DFT results

1. (NH4)4NbW3O12 (I-4m2, No. 119): r²SCAN, for the best-conducting or the mean polarisation energy of the lowest plasmon for the best-conducting or the mean polarisation 2.10 eV
2. Y2CTe (R-3m, No. 166): r²SCAN+rVV10 formation energy -1.11 eV per atom
3. CrRh3O6 (R3, No. 146), temperature: 300: HSE06 hybrid DFT (remark: without scattering by spins) lattice thermal conductivity in its best direction at 300 K by the Boltzmann equation in HSE06 69.13 W/(m K), mean lattice thermal conductivity with one isotope of each element at 300 K by the Boltzmann equation in HSE06 64.94 W/(m K), lattice thermal conductivity along a at 300 K by the Boltzmann equation in HSE06 62.57 W/(m K), lattice thermal conductivity along b at 300 K by the Boltzmann equation in HSE06 62.57 W/(m K), lattice thermal conductivity along c at 300 K by the Boltzmann equation in HSE06 69.13 W/(m K)
4. WSb6O12(3-1-21) surface (R-3, No. 148): r2SCAN meta-GGA surface energy 0.17 J/m²
5. Ba2CuBi (Fm-3m, No. 225), carriers: electrons: PBEsol, with the gap widened to HSE06's electronic permittivity with the gap widened to HSE06's 26.8, static permittivity with the gap widened to HSE06's 45.6
6. Sb2As(10-10) surface (P-3m1, No. 164): r²SCAN+rVV10 work function 4.56 eV
7. Sc5TiN6 (C2/m, No. 12): r2SCAN meta-GGA density 4.50 g/cm³, energy above competing phases -3 meV/atom, cohesive energy 6.60 eV/atom, states at Fermi level 0.14 per eV per atom
8. HfTaZnGa4Si (Pmm2): r2SCAN meta-GGA formation energy -0.30 eV per atom